Compound  System  Method  Remark  Result
(-111)-oriented monoclinic HfO2 after surface hydroxylation (2.3 × 10¹⁴ terminal and 2.3 × 10¹⁴ bridging OH groups/cm²)  C atom (bonded to 3 H and C) of intact adsorbed BuOH, adsorbed at an areal density of 0.76/nm²  r²SCAN+rVV10  -  bond length C-H 1.09 Å; bond length C-C 1.52 Å; height above the adsorbate-free surface's top heavy atom 2.4 Å
amorphous SiO2 with 4.1 OH per nm²  C atom (in C4H8O; bonded to H, O and C, and to O of the surface) of reacted butanal (inserted into a surface Si-O bond), coverage 0.69 per nm²  r²SCAN+rVV10  one small patch, and a learned potential made the glass; the surface is metastable, as it has a lower form; other products may be lower  bond length C-H 1.10 Å; bond length C-O 1.43 Å; bond length C-C 1.51 Å; bond length C-O (to the surface) 1.41 Å; height above the adsorbate-free surface's top heavy atom -1.0 Å
hydroxyl-covered monoclinic ZrO2(-111) with a bridging OH density of 4.5 × 10¹⁴ cm⁻²  C atom (in C4H10O3P; bonded to 3 H and C) of reacted BuPO3H2 (split into C4H10O3P (on Zr) and H (on O)), adsorbed at an areal density of 0.75/nm²  r²SCAN+rVV10  other products may be lower  bond length C-H 1.09 Å; bond length C-C 1.52 Å; height above the adsorbate-free surface's top heavy atom 3.3 Å
bare α-Al2O3(0001)  C atom (bonded to H, N and C; C-N 1.35 Å, C-C 1.40 Å) of intact adsorbed pyrrole, coverage 0.73 per nm²  r²SCAN+rVV10  -  bond length C-H 1.08 Å; height above the adsorbate-free surface's top heavy atom 2.4 Å
H-covered Ru(0001) (θ = 1 ML, fcc sites)  C atom (bonded to 3 H and N; one of 2 alike) of intact adsorbed 1,3-dimethylimidazol-2-ylidene, adsorbed at an areal density of 0.99/nm²  r²SCAN+rVV10  at best metastable, as a reacted form is lower  bond length C-H 1.09 Å; bond length C-N 1.45 Å; height above the adsorbate-free surface's top heavy atom 3.3 Å
bare CoSi2(111), ending in a Si-Co-Si trilayer  C atom (in C4H10AlO; bonded to H, O and 2 C) of reacted AlMe2(OiPr) (split into C4H10AlO (on Co and Si) and CH3 (on Si)), coverage 0.91 per nm²  r²SCAN+rVV10  other products may be lower  bond length C-H 1.09 Å; bond length C-O 1.49 Å; bond length C-C 1.51 Å; height above the adsorbate-free surface's top heavy atom 2.7 Å
adsorbate-free Ir (111) facet  C atom (in C9H15Pt; bonded to H, 2 C and Pt; one of 2 alike) of the adsorbed product of the step Pt(MeCp)Me3 → C9H15Pt* + H* (Pt(MeCp)Me3 dissociates at a C-H bond of the ring's methyl), adsorbed at an areal density of 0.98/nm²  r²SCAN+rVV10  the product may have lower forms  bond length C-H 1.08 Å; shortest bond length C-C 1.41 Å; longest bond length C-C 1.47 Å; bond length C-Pt 2.31 Å; height above the adsorbate-free surface's top heavy atom 2.7 Å
bare Si(100) slab with p(2×2) dimer buckling  C atom (in CH3S; bonded to 3 H and S) of reacted MeSH (split into CH3S (on Si) and H (on Si)), adsorbed at an areal density of 0.85/nm²  r²SCAN+rVV10  other products may be lower  bond length C-H 1.09 Å; bond length C-S 1.82 Å; height above the adsorbate-free surface's top heavy atom 1.5 Å
GaN(10-10) with one NH2 adsorbed at each top-layer Ga site and one H at each top-layer N site  C atom (in C6H6N; bonded to H and 2 C; one of 5 alike) of the adsorbed product of the step NH2* + aniline → NHPh* + NH3, adsorbed at an areal density of 1.01/nm²  r²SCAN+rVV10  the product may have lower forms  bond length C-H 1.09 Å; shortest bond length C-C 1.39 Å; longest bond length C-C 1.41 Å; height above the adsorbate-free surface's top heavy atom 2.4 Å
pristine InP(110)  C atom (bonded to H and 2 C) of intact adsorbed acetylacetone (enol), adsorbed at an areal density of 0.68/nm²  r²SCAN+rVV10  -  bond length C-H 1.08 Å; shortest bond length C-C 1.38 Å; longest bond length C-C 1.41 Å; height above the adsorbate-free surface's top heavy atom 3.0 Å
pristine RuAl(110)  C atom (in C4H4S; bonded to H and 2 C, and to Al and Ru of the surface) of reacted thiophene (rearranged), adsorbed at an areal density of 1.00/nm²  r²SCAN+rVV10  other products may be lower  bond length C-H 1.10 Å; shortest bond length C-C 1.44 Å; longest bond length C-C 1.59 Å; bond length C-Al (to the surface) 2.14 Å; bond length C-Ru (to the surface) 2.42 Å; height above the adsorbate-free surface's top heavy atom 1.8 Å
O-covered Mo(110) (0.50 ML, threefold sites, 2×1)  C atom (bonded to 3 H and C) of intact adsorbed butanal, adsorbed at an areal density of 0.89/nm²  r²SCAN+rVV10  -  bond length C-H 1.09 Å; bond length C-C 1.52 Å; height above the adsorbate-free surface's top heavy atom 3.5 Å